First-principles data

When tricarbonyl(cycloheptatriene)molybdenum adsorbed on O-terminated TiN(111) with 1 ML O on the sites of the next N layer and H on 1/3 of the O atoms (in-plane cell area 0.93 nm²) is calculated with r²SCAN+rVV10, the shortest distance from the molecule's O to the surface's H is 2.11 Å and the net Bader charge of the adsorbed molecule is 0.03 e. We ran r²SCAN+rVV10 on MoO2Br2 adsorbed on a full inhibitor layer of bis(dimethylamino)dimethylsilane (bound by SiMe2(NMe2)2 + H* → SiC4H12N* + C2H7N; 1.8 per nm²) on amorphous Al2O3 with 7.2 OH per nm² (1.11 nm² cell) (remark: one patch of a glass that a learned potential made; the slab has a lower form) and found that its shortest distance from the molecule's O to the surface's H is 2.02 Å, its shortest distance from the molecule's Mo to the surface's O is 2.03 Å, its height of the precursor's Mo above the undisturbed layer's top heavy atom is -1.3 Å and its net Bader charge of the adsorbed molecule is -0.22 e. When acetylacetone (enol) adsorbed on a-SiO<sub>2</sub> slab with 4.1 surface OH per nm² (in-plane cell area 1.45 nm²) is calculated with r²SCAN+rVV10 (remark: one patch of a glass that a learned potential made; the slab has a lower form), the shortest distance from the molecule's O to the surface's H is 1.67 Å and the net Bader charge of the adsorbed molecule is 0.05 e. When tricarbonyl(trimethylenemethane)ruthenium adsorbed on a full inhibitor layer of (dimethylamino)trimethylsilane (bound by SiMe3(NMe2) + H* → SiC3H9* + C2H7N; 2.5 per nm²), less one molecule per cell, on amorphous Si<sub>2</sub>N<sub>2</sub>O (1.7 NH<sub>2</sub>/nm², 3.4 OH/nm², 3.4 NH/nm²) (in-plane cell area 1.18 nm²) is calculated with r²SCAN+rVV10 (remark: one patch of a glass that a learned potential made; the slab has a lower form), the shortest distance from the molecule's O to the surface's H is 2.46 Å, the height of the precursor's Ru above the undisturbed layer's top heavy atom is 0.8 Å and the net Bader charge of the adsorbed molecule is -0.03 e. We ran r²SCAN+rVV10 on tricarbonyl(trimethylenemethane)ruthenium adsorbed on a full inhibitor layer of acetylacetone (enol) (bound by Hacac + OH* → C5H7O2* + H2O; 3.1 per nm²), less one molecule per cell, on a-Ta<sub>2</sub>O<sub>5</sub> slab with 4.7 surface OH per nm² (in-plane cell area 1.27 nm²) (remark: one patch of a glass that a learned potential made; the slab has a lower form) and found that its shortest distance from the molecule's O to the surface's H is 2.20 Å, its height of the precursor's Ru above the undisturbed layer's top heavy atom is -1.0 Å and its net Bader charge of the adsorbed molecule is -0.01 e. When butanal adsorbed on β-Si<sub>3</sub>N<sub>4</sub>(0001) surface terminated with 6.0 OH nm⁻² and 6.0 NH nm⁻² (in-plane cell area 1.50 nm²) is calculated with r²SCAN+rVV10 (remark: the slab has a lower form), the shortest distance from the molecule's O to the surface's H is 1.79 Å and the net Bader charge of the adsorbed molecule is 0.05 e. When trimethoxy(propyl)silane adsorbed on AlN(0001) with θ(NH<sub>2</sub>) = 0.75 and θ(NH<sub>3</sub>) = 0.25 per top-layer Al atom (in-plane cell area 1.00 nm²) is calculated with r²SCAN+rVV10 (remark: the polar slab has an unscreened field), the shortest distance from the molecule's O to the surface's H is 2.36 Å and the net Bader charge of the adsorbed molecule is -0.02 e.